Q: What does DFT-PBEsol give for ZrMoP in P-62m (+0.8% biaxial strain in the (0001) plane)?
A: The out-of-plane strain normal to (0001) is -0.607 %.

Task: estimate the PBE+D3(BJ) result for TaWS2Se2 in P3m1, #156 ((0001) biaxial strain, ε = +1%).
Answer: out-of-plane strain normal to (0001) -0.257 %

Task: estimate the DFT (r2SCAN) result for GeTiO4 in P312, #149 ((0001) biaxial strain, ε = +0.5%).
Answer: out-of-plane strain normal to (0001) -0.164 %

Task: estimate the PBE+D3(BJ) result for the tungsten sulfide WS2 in P63/mmc, #194 ((0001) biaxial strain, ε = +1.5%).
Answer: out-of-plane strain normal to (0001) -0.472 %

Q: What does DFT-PBEsol give for the cadmium copper oxide CdCu2O3 in P3m1, #156 ((0001) biaxial strain, ε = -0.8%)?
A: The out-of-plane strain normal to (0001) is 0.838 %.

Q: What does DFT-PBEsol give for GaBP2 in P3m1 (+0.5% biaxial strain in the (0001) plane)?
A: The out-of-plane strain normal to (0001) is -0.127 %.

Task: estimate the DFT-PBEsol result for Cd6S5Te in P3m1, #156 ((0001) biaxial strain, ε = -0.75%).
Answer: out-of-plane strain normal to (0001) 0.688 %

Task: estimate the rev-vdW-DF2 result for Cu3Fe3SSe5 in P3m1, #156 ((0001) biaxial strain, ε = +1%).
Answer: out-of-plane strain normal to (0001) -0.975 %

Q: What does PBE+D3(BJ) give for MoSSe in P3m1, #156 ((0001) biaxial strain, ε = +0.5%)?
A: The out-of-plane strain normal to (0001) is -0.181 %.

Q: What does DFT-PBEsol give for LaYAl2O6 in R32 (+1.6% biaxial strain in the (0001) plane)?
A: The out-of-plane strain normal to (0001) is -0.777 %.

Task: estimate the DFT (r2SCAN) result for the lanthanum yttrium scandium oxide LaYSc2O6 in P-3m1, #164 ((0001) biaxial strain, ε = -1%).
Answer: out-of-plane strain normal to (0001) 1.025 %

Task: estimate the rev-vdW-DF2 result for WMoSeTe3 in P3m1, #156 ((0001) biaxial strain, ε = -2.4%).
Answer: out-of-plane strain normal to (0001) 1.199 %

Q: What does DFT-PBE give for SnSi5C6 in P3m1, #156 ((0001) biaxial strain, ε = -4.5%)?
A: The out-of-plane strain normal to (0001) is 1.098 %.

Task: estimate the DFT-PBE result for the rubidium lanthanum sulfide RbLaS2 in R-3m, #166 ((0001) biaxial strain, ε = -1%).
Answer: out-of-plane strain normal to (0001) 0.724 %

Task: estimate the DFT-PBEsol result for ordered Cd0.5Hg0.5Te in P3m1, #156 ((0001) biaxial strain, ε = +1.5%).
Answer: out-of-plane strain normal to (0001) -1.155 %

Q: What does DFT-PBE give for PbSi5N8 in R-3m, #166 ((0001) biaxial strain, ε = -1.5%)?
A: The out-of-plane strain normal to (0001) is 0.561 %.

Q: What does DFT (r2SCAN) give for the zinc indium aluminum oxide Zn2InAlO5 in P63/mmc, #194 ((0001) biaxial strain, ε = +2%)?
A: The out-of-plane strain normal to (0001) is -1.647 %.

Task: estimate the rev-vdW-DF2 result for GeSc4Te7 in P-3m1, #164 ((0001) biaxial strain, ε = -0.8%).
Answer: out-of-plane strain normal to (0001) 0.522 %

Q: What does DFT-PBE give for ordered In0.5Ga0.5P in R3m, #160 ((0001) biaxial strain, ε = +2%)?
A: The out-of-plane strain normal to (0001) is -0.904 %.

Q: What does DFT-PBEsol give for Sn2GeSeTe2 in P-3m1, #164 ((0001) biaxial strain, ε = +0.8%)?
A: The out-of-plane strain normal to (0001) is -1.208 %.

Q: What does DFT-PBE give for the cadmium mercury sulfide Cd2HgS3 in P3m1, #156 ((0001) biaxial strain, ε = +2%)?
A: The out-of-plane strain normal to (0001) is -1.629 %.

Q: What does rVV10 give for the niobium tin telluride NbSnTe4 in P3m1, #156 ((0001) biaxial strain, ε = -0.75%)?
A: The out-of-plane strain normal to (0001) is 0.598 %.

Task: estimate the r2SCAN+D3(BJ) result for In2Ga2Se3Te in P3m1, #156 ((0001) biaxial strain, ε = -1.6%).
Answer: out-of-plane strain normal to (0001) 0.885 %

Q: What does DFT-PBE give for CSi3 in R3m (+1.2% biaxial strain in the (0001) plane)?
A: The out-of-plane strain normal to (0001) is -0.658 %.